Crystal	Symmetry	System	experiment	Functional	Remark	Result
LuAP (LuAlO3)	R32, No. 155	-	-	DFT-PBE	-	hole eff. mass (directional harmonic avg.) 1.636 mₑ
protactinium oxytribromide (PaOBr3)	C2/m, No. 12	shear strain of +1.2% between the [100] and [010] directions	-	r²SCAN+D3(BJ)	doubtful	hole eff. mass (directional harmonic avg.) 2.178 mₑ
Hf1 O6 Pb2 Ti1	I4mm, No. 107	-	-	DFT-PBE	-	hole eff. mass (directional harmonic avg.) 0.521 mₑ
YAlO3	R3m	-	-	rSCAN	-	hole eff. mass (directional harmonic avg.) 3.506 mₑ
CdS	P63mc	-	CdS (phase not stated): hole mass = 0.8 m_e (weighted average)	PBE+U	-	hole eff. mass (directional harmonic avg.) 0.323 mₑ
ordered Mg0.25Zn0.75O	P3m1, No. 156	(0001)-plane biaxial strain: -2.4%	-	DFT-PBEsol	-	hole eff. mass (directional harmonic avg.) 0.637 mₑ; energy difference ΔE with respect to the unstrained lattice 9.640 meV atom⁻¹; ⟨σ_∥⟩ (tension positive) -5.362 GPa
Hf1 S6 Se2 Sn3	Cm, No. 8	-	-	DFT-PBEsol	-	hole eff. mass (directional harmonic avg.) 0.741 mₑ
Cd1 Pb1 Se2	R3m, No. 160	-	-	DFT (LDA)	-	hole eff. mass (directional harmonic avg.) 0.684 mₑ
ordered Al0.75In0.25N	I4/mmm, No. 139	-	-	DFT-PBEsol	doubtful	hole eff. mass (directional harmonic avg.) 0.453 mₑ
La2YAl3O9	Cmmm	-	-	DFT (r2SCAN)	-	hole eff. mass (directional harmonic avg.) 0.865 mₑ
Sr2ScTaO6	P4/mmm	+3.6% shear strain between [110] and [001]	-	DFT-PBE	doubtful	hole eff. mass (directional harmonic avg.) 1.498 mₑ
K1 O6 Rb1 Ta2	Amm2, No. 38	-	-	DFT-PBEsol	doubtful	hole eff. mass (directional harmonic avg.) 1.417 mₑ